| Crystal | System | Theory | Remark | Co 2p3/2 core-electron binding energy (CEBE) from EF on a scale anchored to one measured line [eV] |
|---|---|---|---|---|
| uncovered (0001) face of cobalt | surface Co atom (bonded to 9 Co, and to Al of the adsorbate; level with the adsorbate-free surface's top heavy atom; one of 3 alike) beside reacted AlMe3 (split into CH3Al (on Co) and 2 × CH3 (on Co)), adsorbate coverage of 1.19 per nm² | r2SCAN ΔSCF on r2SCAN+rVV10 geometries | its lab check passed, but had no case like this; its calibration, in a metal, may not carry over; other products may be lower; about the mean of a spin-split line | 778.37 |